Computed values

Compound & Space group & System & Method & Remark & Result \\
\hline
monoclinic zirconia & - & pair made of an aluminum-for-zirconium substitution and a chlorine-for-oxygen substitution (Al$_{Zr}$–Cl$_{O}$), charge -1, spin 1/2, on the O site with 3 Zr at a mean 2.09 Å, about C1 symmetry, nucleus: Cl with 1 Al at 2.33 Å and 2 Zr at 2.52 to 2.53 Å, part of the defect, 2.52 Å from the atom with the most spin & DD-PBE0 on HSE06 geometries & - & ³⁵Cl NQCC -15.4 MHz; integrated spin magnetization in the atom's Voronoi volume 0.010 electrons \\
oxygen interstitial close to the amorphous HfO$_2$/amorphous InGaZn$_4$O$_7$ interface & - & 5.1 Å into the amorphous InGaZn4O7 from interface 2, bonded to 2 Ga + 2 Zn at charge 0, bonded to 2 Ga + 2 Zn at charge -2, Fermi level at the VBM of amorphous InGaZn4O7, against O2 molecules & HISS & one site in one model; the defect moves or rebonds away from this site; not checked against measurements & formation energy, charge state 0 0.82 eV; formation energy, charge state -1 3.49 eV; formation energy, charge state -2 5.38 eV \\
amorphous indium gallium zinc oxide with an atomic ratio of In:Ga:Zn = 1:4:1 & - & O atom (bonded to 3 Ga; 2.73 Å from the defect) at interstitial H (charge -1; as a hydroxyl; nearest metals Ga at 2.4 Å, Ga at 2.4 Å, Ga at 2.5 Å, In at 2.6 Å and Ga at 2.8 Å) & LAK on r2SCAN geometries & such values missed their lab check; a learned potential made the glass; metals trap two of the electrons, and in HSE06 such forms are almost never as stable as charge +1; includes a lasting rearrangement of the glass & ¹⁷O NMR quadrupolar coupling parameter C_Q 4.55 MHz \\
hexagonal lanthanum oxide & - & pair made of a hafnium-for-lanthanum substitution and a hafnium-for-lanthanum substitution (Hf$_{La}$–Hf$_{La}$), charge -1, spin 1/2, about C1 symmetry, nucleus: La with 7 O at 2.31 to 2.79 Å, 3.84 Å from the atom with the most spin & DD-PBE0 on HSE06 geometries & this charge is never the stable one; the cell is far too small for this state; the isotropic part lacks core polarization & isotropic part of the ¹³⁹La hyperfine tensor 20.8 MHz; anisotropic ¹³⁹La hyperfine coupling constant b (A∥ = a + 2b) -0.40 MHz \\
SiH$_2$I$_2$* → SiH$_2$I* + I* step on RhSi(011) with Si termination, MnP prototype, axes b < a < c, and 10.1 F per nm² preadsorbed & - & 1.58 nm² cell & optB88-vdW//rev-vdW-DF2 & the same calculation in rev-vdW-DF2 missed its lab check on clean surfaces' barriers; the surface itself rearranges; the layer rearranges into a lower form than its reference; the layer has a lower arrangement that the search missed; the barrier may be too high, as the path starts above the reactants' lowest state; counts from the reactant's rearranged layer; the top may be too high, as its layer is in a higher form than the reactant's; may include a further rebuilding of the surface & E$_a$ from the adsorbed reactant 3.22 eV \\
amorphous indium gallium zinc oxide with an atomic ratio of In:Ga:Zn = 5:1:3 & - & In atom (bonded to 6 O; 3.31 Å from the defect) at an O vacancy (charge +2; the missing O was bonded to 2 In and 2 Zn; nearest metals In at 2.1 Å, Zn at 2.4 Å, In at 2.5 Å, Zn at 2.7 Å and Zn at 2.9 Å) & r²SCAN & such values missed their lab check, which had only other elements; a learned potential made the glass; includes a lasting rearrangement of the glass & ¹¹⁵In C_Q -170 MHz; η$_Q$ 0.87 \\
zinc-blende GaAs & F-43m & interstitial Ta, charge +1, spin 1, about C3v symmetry, nucleus: As with 4 Ga at 2.45 to 2.59 Å and 1 Ta at 2.89 Å, 2.89 Å from the atom with the most spin, mean of 3 alike & HSE06 & the isotropic part lacks core polarization; in a test radical the isotropic part was over 25% off the all-electron value & isotropic part of the ⁷⁵As hyperfine interaction -15.5 MHz; ⁷⁵As anisotropic hyperfine constant b (A∥ = a + 2b) 7.58 MHz \\
amorphous indium gallium zinc oxide with an atomic ratio of In:Ga:Zn = 1:3:6 & - & Ga atom (bonded to 5 O at 1.85 to 2.04 Å), defect-free, quenched sample 8 & r²SCAN & such values missed their lab check; a learned potential made the glass & NQCC C_Q for Ga-71 -18.7 MHz; η$_Q$ 0.32 \\
Pd substituting for one Si atom at a depth of 0.4 Å in Sc-terminated ScSi(010) & - & axes c < a < b & rev-vdW-DF2 & - & signed vertical distance of Pd above the clean slab's top atoms -0.35 Å; off-site displacement of Pd 0.04 Å; minimum Pd–Si interatomic distance 2.49 Å; minimum Pd–Sc interatomic distance 2.71 Å; net charge on palladium (Bader partitioning) -1.73 e; largest host-lattice atomic displacement u$_{max}$ 0.06 Å \\
vapor-phase conversion of HfCl$_4$ and SiF$_4$ into HfCl$_3$F and SiClF$_3$ by exchange of ligands & - & - & transition-state theory with Eckart tunneling on CCSD(T)//ωB97X-D3(BJ) & not checked against measurements; part of the path wasn't followed, so the barrier may be higher; its basis overbinds saddles with such heavy atoms, so the barrier is probably too low & log10(k$_∞$/cm³ molecule⁻¹ s⁻¹) at 100 °C -24.9; log10(k$_∞$/cm³ molecule⁻¹ s⁻¹) at 200 °C -22.6; log10(k$_∞$/cm³ molecule⁻¹ s⁻¹) at 300 °C -21.0; log10(k$_∞$/cm³ molecule⁻¹ s⁻¹) at 400 °C -19.9 \\
reaction of SiH$_2$INH$_2$ with NH$_3$ to form SiH$_2$(NH$_2$)$_2$ and HI in the gas phase & - & - & r2SCAN-D4//ωB97X-D3(BJ) & - & enthalpy change from reactants to products at 298 K 28.7 kJ mol⁻¹ \\
3C-silicon carbide & F$\bar{4}$3m & gold-for-silicon substitution (Au$_{Si}$), 3C polytype, charge 0, spin 3/2, about Td symmetry, nucleus: C with 3 Si at 1.85 Å and 1 Au at 2.12 Å, 2.12 Å from the atom with the most spin, mean of 4 alike & PBEsol on HSE06 geometries & - & isotropic ¹³C hyperfine coupling constant 7.18 MHz; dipolar ¹³C hyperfine coupling constant T (A∥ = a$_{iso}$ + 2T) 8.60 MHz; integrated spin magnetization in the atom's Voronoi volume 0.336 electrons \\
Ru grown on Ru(10$\bar{1}$1) by thermal ALD from alternating Ru(C$_6$H$_6$)(chd) and HCOOH pulses & - & doses: 10 Pa for 2 s then 100 Pa for 10 s, with 5 s purges, chd: 1,3-cyclohexadiene & a mean-field microkinetic model on optB88-vdW//rev-vdW-DF2 (worse than guessing on published processes) & this model missed its lab check; the model has no sink for the precursor's carbon, so any that stays limits growth; no growth of Ru, with solid C favoured; that may be false, as this functional puts deposition too far uphill & net per-cycle Ru growth at 100 °C 0.0051 atoms/nm²; net per-cycle Ru growth at 200 °C 0.00 atoms/nm² \\
amorphous indium gallium zinc oxide with an atomic ratio of In:Ga:Zn = 2:1:3 & - & O atom (neighbours Ga at 1.84 Å (which has 4 O), Ga at 1.86 Å (5 O), Zn at 1.92 Å (3 O); 2.78 Å from the defect) at interstitial H (charge -1; as H on metal; nearest metals Zn at 1.6 Å, Zn at 1.7 Å, Ga at 2.5 Å, Zn at 2.5 Å and Ga at 3.0 Å) & r2SCAN ΔSCF & not checked against measurements; a learned potential made the glass; usually not the lowest form at this charge; without the cell's charged background, about 0.2 eV higher per unit of positive charge & O 1s BE shift vs. mean O BE of the defect-free film 0.22 eV \\
Si(100)-(2×1):F with F–Si–Si–F dimers & - & N atom (in C8H24N4Ta; bonded to 2 C and Ta; N-C 1.44 to 1.45 Å, N-Ta 2.04 Å; one of 2 alike) of reacted Ta(NMe2)5 (split into C8H24FN4Ta (with F from the slab, with no bond to the surface) and C2H6N (on Si)), coverage 0.85 per nm² & PBEsol ΔSCF on r2SCAN+rVV10 geometries & its lab check passed, but had no case like this; other products may be lower & N 1s binding energy (referenced to the vacuum level of the adsorbate-free surface, calibrated to one measured line) 403.28 eV \\
O-deficient site (V_O) with added H close to the a-HfO$_2$/a-Al$_2$O$_3$ interface & - & 0.1 Å into the amorphous Al2O3 from interface 1 & r²SCAN & one site in one model; shallow levels aren't counted; the passivant doesn't stay bonded at the defect; the defect moves or rebonds away from this site; its depth differs with its charge & q at E$_F$ = E$_{CBM}$ of amorphous HfO$_2$ -1 e \\
amorphous gallium-zinc oxide (5:1 Ga:Zn) & - & Zn atom (bonded to 5 O; to 4 O without the defect; 3.83 Å from the defect) at an O vacancy holding one H (charge -1; as H on metal; the missing O was bonded to 3 Ga; nearest metals Ga at 1.8 Å, Ga at 1.8 Å, Ga at 2.5 Å, Ga at 3.4 Å and Ga at 3.7 Å) & r²SCAN & not checked against measurements; a learned potential made the glass; metals trap two of the electrons; without the cell's charged background, about 0.2 eV higher per unit of positive charge; with the core hole its sign may differ & initial-state zinc 1s core-electron binding energy minus its mean value in the film without defects -0.11 eV; initial-state contribution to the Zn 1s binding energy shift, referenced to the same atom with no defect present 0.07 eV \\
Al-As bond-breaking step in wet etching of AlAs (modeled by the Al(OH)$_2$(H$_2$O)-AsH$_2$ cluster) by liquid water & - & 3 further explicit waters, in pure water, an alternative to the lowest path found, hydrolysis & ωB97M-V/C-PCM//B3LYP-D4 & this method missed its lab check; the metal has fewer neighbors than in many solids, so may react far more easily than its film; the metal may hold too few waters; ωB97M-V's barriers on metals are below measured ones & overall free-energy barrier ΔG‡ (25 °C, largest climb from the reactants or any earlier minimum) 63.2 kJ mol⁻¹ \\
Al(CH$_3$)$_2$* + CuI* -> Al(CH$_3$)$_2$I* + Cu* on Al/Cu-terminated η2 CuAl (001) (lattice parameters b < c < a) & - & - & harmonic transition-state theory on optB88-vdW//rev-vdW-DF2 & the same calculation in rev-vdW-DF2 missed its lab check on barriers & 200 °C forward rate constant per site at unit coverages, log10(k/s⁻¹) 5.4; 300 °C forward rate constant per site at unit coverages, log10(k/s⁻¹) 6.7; 400 °C forward rate constant per site at unit coverages, log10(k/s⁻¹) 7.6; log10 of the reverse rate constant in s⁻¹ at 300 °C, per site at unit coverages 8.7 \\
vapor-phase conversion of NiCl$_2$ and Zn(C$_2$H$_5$)$_2$ into Ni(C$_2$H$_5$)Cl and Zn(C$_2$H$_5$)Cl by exchange of ligands & - & - & collision-limit rate theory on PBE0-D3(BJ)//ωB97X-D3(BJ) & not checked against measurements; no saddle was found, and the real rate may be far lower; one step's saddle wasn't found in DFT; needs a change of spin, so may be far slower; the pair may be trapped as a complex & decadic logarithm of an upper limit on the high-pressure rate constant k$_∞$ (cm³ molecule⁻¹ s⁻¹) on the singlet potential energy surface at 100 °C -9.6; decadic logarithm of an upper limit on the high-pressure rate constant k$_∞$ (cm³ molecule⁻¹ s⁻¹) on the singlet potential energy surface at 200 °C -9.5; decadic logarithm of an upper limit on the high-pressure rate constant k$_∞$ (cm³ molecule⁻¹ s⁻¹) on the singlet potential energy surface at 300 °C -9.5; decadic logarithm of an upper limit on the high-pressure rate constant k$_∞$ (cm³ molecule⁻¹ s⁻¹) on the singlet potential energy surface at 400 °C -9.5 \\
diamond(100)-(2×1), with one H on each dimer atom, after replacing 7.9 H per nm² by Br & - & reaction H(surface) + HBr(g) → Br(surface) + H2(g), 1.01 nm² cell & r2SCAN+rVV10 & this method missed its lab check on metals & mean ΔE$_{rxn}$ from zero up to this coverage 0.78 eV; ΔE$_r$ averaged over the coverage interval starting at 4.0 nm⁻² and ending at this coverage 1.01 eV \\
substitutional H on an O site in amorphous indium yttrium oxide (In/Y = 5/1) & - & mean over sites, Fermi level at the conduction band minimum, against ½O2 and ½H2 & r²SCAN & a learned potential made the glass; not checked against measurements & formation energy of the defect in the +1 charge state 3.26 eV \\
ordered inverse spinel zinc orthostannate & P4$_1$22 & boron-for-tin substitution (B$_{Sn}$) & DD-RSH-CAM & not converged with the cell's size; the carriers may be the host's own; a charge may not be stable; the host's gap may be too wide; this method missed its lab check & transition level ε(+3/+2) measured from the VBM 1.97 eV; transition level ε(+3/+2) measured down from the CBM 2.81 eV \\
perovskite SrZrO3 with 1 Al for Zr and 1 interstitial H in 8 formula units & - & lowest arrangement found, stress-free, space group P1, pseudocubic axes a ≤ b ≤ c & LDA & not checked against measurements & a-axis length 3.988 Å; b lattice parameter 4.024 Å; unit-cell dimension c 4.056 Å; volume per formula unit 65.09 Å³; ⟨B–X–B⟩ angle (B = octahedral cation, X = bridging anion) 158.2 degrees; maximum deviation of the cell angles from 90° 0.2 degrees \\
ordered Hf$_{0.5}$Zr$_{0.5}$O$_2$ & Pc & pair made of a nitrogen-for-oxygen substitution and a tantalum-for-hafnium substitution (N$_{O}$–Ta$_{Hf}$), polar orthorhombic phase, Hf and Zr in alternate (001) planes, charge +1, spin 1/2, on the O site with 2 Hf and 1 Zr at a mean 2.11 Å, about C1 symmetry, nucleus: Zr with 6 O at 2.03 to 2.26 Å and 1 N at 2.28 Å, 2.28 Å from the atom with the most spin & DD-PBE0 on HSE06 geometries & not checked against measurements; this charge is never the stable one & ⁹¹Zr nuclear quadrupole coupling constant (NQCC) -24.2 MHz \\
amorphous gallium-zinc oxide (2:1 Ga:Zn) & - & O atom (bonded to 3 Ga at 1.80 to 1.97 Å), defect-free, quenched sample 5 & r²SCAN & such values missed their lab check; a learned potential made the glass & ¹⁷O NMR quadrupolar coupling parameter C_Q 5.82 MHz; η$_Q$ 0.24 \\
an N vacancy near the interface of Si3N4 on Si(001) & - & 2.3 Å into the amorphous Si3N4 from interface 2, at a site bonded to 3 Si & HSE06 & one site in one model; includes a wider rearrangement of the stack; the carrier is trapped on other atoms nearby; its rebonding leaves an atom further out short of a bond; this method missed its lab check & defect effective U parameter centered on charge state 0 0.12 eV \\
RuAl & Pm-3m & randomly placed Zr atoms on Al sites, 11.8 per 100 lattice sites, or 24% of the Al sites, atoms at rest, averaged over directions & r2SCAN + Kubo-Greenwood on PBEsol geometries & - & ρ$_0$ 47.5 uOhm cm; ρ$_{res}$/c (c = defect concentration) 4.0 μΩ cm per % of sites \\
gallium phosphide & - & silicon-for-phosphorus substitution (Si$_{P}$), charge 0, spin 1/2, about Cs symmetry, nucleus: Ga with 3 P at 2.35 to 2.39 Å and 1 Si at 2.37 Å, 2.37 Å from the atom with the most spin, mean of 2 alike & DD-PBE0 on HSE06 geometries & probably depends on the cell's size; sensitive to the k-mesh & integrated spin magnetization in the atom's Voronoi volume 0.015 electrons \\
gaseous NbCl5(OMe2) & - & name: pentachloro(dimethyl ether)niobium & G0W0@ωB97X-D3(BJ)//ωB97X-D3(BJ) & not checked against measurements & ionization energy of occupied level 7, counted from the highest, degenerate levels grouped 13.3 eV; ionization energy of occupied level 8, counted from the highest, degenerate levels grouped 13.3 eV; ionization energy of occupied level 9, counted from the highest, degenerate levels grouped 14.0 eV; ionization energy of occupied level 10, counted from the highest, degenerate levels grouped 14.1 eV; ionization energy of occupied level 11, counted from the highest, degenerate levels grouped 14.5 eV; ionization energy of occupied level 12, counted from the highest, degenerate levels grouped 14.6 eV \\
Cl/Al(110) at a coverage of 1.1 atoms/nm² & - & recoil ejection of AlCl from the surface, kick along the outward normal to the group fragment of 1 Al and 1 Cl as a whole, which has 7 Al-Al bonds to the surface and whose Al lies 2.15 Å below the highest atom, 0.90 nm² cell at 0 K, one trajectory after a recoil of 2.704 eV & r2SCAN molecular dynamics & - & potential energy change at 20.77 fs 0.41 eV; potential energy change at 38 fs 0.92 eV; potential energy change at 65.19 fs 1.55 eV; potential energy change at 92.46 fs 1.91 eV; potential energy change at 135.31 fs 2.25 eV; potential energy change at 189.85 fs 2.35 eV \\
amorphous indium-gallium oxide (2:1 In:Ga) & - & O atom (bonded to 3 In and 1 Ga; 3.22 Å from the defect) at an O vacancy (charge 0; the missing O was bonded to 2 In and 2 Ga; nearest metals In at 1.8 Å, Ga at 1.8 Å, In at 2.1 Å, Ga at 2.3 Å and Ga at 3.7 Å) & r²SCAN & such values missed their lab check; a learned potential made the glass & ¹⁷O NMR quadrupolar coupling parameter C_Q 2.20 MHz; η$_Q$ 0.40 \\